bare θ-TaN(0001), ending in Ta, C atom (in C2H3O; bonded to O and C, and to 3 Ta of the surface) of reacted acetic acid (split into C2H3O (on Ta), O (on Ta) and H (on Ta)), coverage 1.12 × 10¹⁴ cm⁻² by RPBE ΔSCF on r2SCAN+rVV10 geometries (remark: its lab check passed, but had no case like this; the surface is metastable, as it has a lower form; other products may be lower) -> C 1s binding energy (referenced to the Fermi level, calibrated to one measured line) 284.95 eV
hydroxylated (-111) surface of monoclinic ZrO2 with 4.5 bridging OH groups per nm², C atom (bonded to 3 H and O) of intact adsorbed Hf(MeCp)2Me(OMe), coverage 0.75 × 10¹⁴ cm⁻² by PBEsol ΔSCF on r2SCAN+rVV10 geometries (remark: its lab check passed, but had no case like this) -> C 1s binding energy (referenced to the vacuum level of the adsorbate-free surface, calibrated to one measured line) 290.65 eV
bare (100)-oriented copper surface, C atom (bonded to 3 H and C) of intact adsorbed EtSH, coverage 0.99 × 10¹⁴ cm⁻² by PBEsol ΔSCF on r2SCAN+rVV10 geometries (remark: its lab check passed, but had no case like this; the hole is probably overscreened in this small cell) -> C 1s binding energy (referenced to the Fermi level, calibrated to one measured line) 285.48 eV
bare TiN(100), C atom (bonded to H, 2 C and Co) of intact adsorbed CoCp(CO)2, coverage 0.86 per nm² by RPBE ΔSCF on r2SCAN+rVV10 geometries (remark: its lab check passed, but had no case like this; partly dissociated, with a bond stretched by over 18%) -> C 1s binding energy (referenced to the Fermi level, calibrated to one measured line) 284.44 eV
trimethylsilylated α-cristobalite SiO2(101) (2.4 OSiMe3/nm², 2.4 OH/nm²), C atom (in a molecule with no bond to the surface; bonded to H and 2 C) of intact adsorbed 2,2,6,6-tetramethyl-3,5-heptanedione (enol), coverage 0.61 × 10¹⁴ cm⁻² by HSE06 ΔSCF on r2SCAN+rVV10 geometries (remark: its lab check passed, but had no case like this; one of several forms of this termination) -> C 1s binding energy (referenced to the vacuum level of the adsorbate-free surface, calibrated to one measured line) 289.69 eV
Pt(111) surface with a 1/4 ML (2×2) oxygen overlayer in fcc hollow sites, C atom (in C3H9Si; bonded to 3 H and Si; one of 3 alike) of reacted SiMe3Cl (split into C3H9Si (on O) and Cl (on Pt)), coverage 0.94 × 10¹⁴ cm⁻² by RPBE ΔSCF on r2SCAN+rVV10 geometries (remark: its lab check passed, but had no case like this; other products may be lower) -> C 1s binding energy (referenced to the Fermi level, calibrated to one measured line) 283.34 eV
unterminated 4H-SiC(11-20) surface, C atom (bonded to 3 H and C; one of 2 alike) of intact adsorbed acetylacetone (enol), coverage 0.93 × 10¹⁴ cm⁻² by HSE06 ΔSCF on r2SCAN+rVV10 geometries (remark: at best metastable, as a reacted form is lower) -> C 1s binding energy (referenced to the vacuum level of the adsorbate-free surface, calibrated to one measured line) 289.49 eV, C 1s binding energy shift relative to the substrate peak 1.59 eV
amorphous Al2O3 with 7.2 OH per nm², C atom (bonded to H, 2 C and Zr; one of 5 alike) of intact adsorbed ZrCp(NMe2)3, coverage 0.45 per nm² by r2SCAN ΔSCF on r2SCAN+rVV10 geometries (remark: its lab check passed, but had no case like this; one small patch, and a learned potential made the glass; the surface is metastable, as it has a lower form; at best metastable, as a reacted form is lower; a bond of the surface opens) -> C 1s binding energy (referenced to the vacuum level of the adsorbate-free surface, calibrated to one measured line) 290.25 eV
hydroxylated anatase TiO2(001) at a terminal OH coverage of 4.7 nm⁻², C atom (in C8H25N4Ti; bonded to 3 H and N; one of 8 alike) of reacted Ti(NMe2)4 (turned into C8H25N4Ti (with H from the slab, on O)), coverage 0.78 × 10¹⁴ cm⁻² by r2SCAN ΔSCF on r2SCAN+rVV10 geometries (remark: its lab check passed, but had no case like this; the real surface's full reconstruction is left out; other products may be lower) -> C 1s binding energy (referenced to the vacuum level of the adsorbate-free surface, calibrated to one measured line) 291.27 eV
bare monoclinic HfO2(-111), C atom (bonded to 2 F and C, and to O of the surface) of intact adsorbed hexafluorobutadiene, coverage 0.76 per nm² by PBEsol ΔSCF on r2SCAN+rVV10 geometries (remark: its lab check passed, but had no case like this; at best metastable, as a reacted form is lower) -> C 1s binding energy (referenced to the vacuum level of the adsorbate-free surface, calibrated to one measured line) 296.22 eV
OH-terminated β-Ga2O3(010) with 5.8 terminal and 5.8 bridging hydroxyls per nm², C atom (in C4H10GaO3; bonded to 2 H, O and C) of the adsorbed product of the step O-GaEt2* + O3 → O-GaEt(CH2CH2-OOOH)* (earlier: GaEt3 binds at O-H and loses Et as C2H6), coverage 0.73 × 10¹⁴ cm⁻² by r2SCAN ΔSCF on r2SCAN+rVV10 geometries (remark: its lab check passed, but had no case like this; the product may have lower forms) -> C 1s binding energy (referenced to the vacuum level of the adsorbate-free surface, calibrated to one measured line) 291.46 eV
Ru(0001) slab with an ordered (2×2) overlayer of O adatoms in threefold hcp positions (¼ monolayer), C atom (in C13H17HfO; bonded to 3 H and C; 1.7 Å above the adsorbate-free surface's top heavy atom) of reacted Hf(MeCp)2Me(OMe) (split into C13H17HfO (on O) and CH3 (on Ru)), coverage 0.57 × 10¹⁴ cm⁻² by PBEsol ΔSCF on r2SCAN+rVV10 geometries (remark: its lab check passed, but had no case like this; other products may be lower) -> C 1s binding energy (referenced to the Fermi level, calibrated to one measured line) 284.41 eV
hydroxylated (111) surface of MgO with a bridging OH coverage of 13.1 nm⁻², C atom (bonded to 3 H and C; one of 2 alike) of intact adsorbed ZnEt2, coverage 1.09 × 10¹⁴ cm⁻² by r2SCAN ΔSCF on r2SCAN+rVV10 geometries (remark: its lab check passed, but had no case like this) -> C 1s binding energy (referenced to the vacuum level of the adsorbate-free surface, calibrated to one measured line) 287.90 eV
β-Si3N4(0001) surface with 6.0 OH and 6.0 NH groups per nm², C atom (bonded to 3 H and C; C-C 1.54 Å) of intact adsorbed AlEt3, coverage 0.67 × 10¹⁴ cm⁻² by r2SCAN ΔSCF on r2SCAN+rVV10 geometries (remark: its lab check passed, but had no case like this; the surface is metastable, as it has a lower form) -> C 1s binding energy (referenced to the vacuum level of the adsorbate-free surface, calibrated to one measured line) 289.17 eV
bare Ge(100), with buckled dimers (p(2×2)), C atom (bonded to 3 H and C; one of 3 alike) of intact adsorbed GaEt3, coverage 0.78 per nm² by r2SCAN ΔSCF on r2SCAN+rVV10 geometries (remark: its lab check passed, but had no case like this; at best metastable, as a reacted form is lower) -> C 1s binding energy (referenced to the vacuum level of the adsorbate-free surface, calibrated to one measured line) 288.92 eV
(3OH + H2O)/GaN(0001) with one adsorbate on each top-layer Ga, C atom (in C5H16NSi, which has no bond to the surface; bonded to 3 H and Si; C-Si 1.87 Å) of reacted SiMe3(NMe2) (turned into C5H16NSi (with H from the slab, with no bond to the surface)), coverage 0.95 × 10¹⁴ cm⁻² by PBEsol ΔSCF on r2SCAN+rVV10 geometries (remark: its lab check passed, but had no case like this; the slab has an unscreened polarization field; the surface is metastable, as it has a lower form; the slab's own field lowers the top's lines by roughly 0.2 eV against the substrate's; other products may be lower) -> C 1s binding energy (referenced to the vacuum level of the adsorbate-free surface, calibrated to one measured line) 290.71 eV
bare (0001)-oriented cobalt surface, C atom (bonded to H and 2 C, and to Co of the surface; one of 2 alike) of intact adsorbed RuCp2, coverage 1.19 × 10¹⁴ cm⁻² by r2SCAN ΔSCF on r2SCAN+rVV10 geometries (remark: its lab check passed, but had no case like this; partly dissociated, with a bond stretched by over 18%; at best metastable, as a reacted form is lower) -> C 1s binding energy (referenced to the Fermi level, calibrated to one measured line) 283.84 eV
Si0.5Ge0.5(100), with OH on each dimer's Si and H on its Ge, on alternate sides of the row, C atom (in C6H18N3Ti; bonded to 3 H and N; one of 6 alike) of the adsorbed product of the step O-H* + Ti(NMe2)4 → O-Ti(NMe2)3* + HNMe2, coverage 0.82 per nm² by HSE06 ΔSCF on r2SCAN+rVV10 geometries (remark: its lab check passed, but had no case like this; one random arrangement of the alloy; the product may have lower forms) -> C 1s binding energy (referenced to the vacuum level of the adsorbate-free surface, calibrated to one measured line) 290.13 eV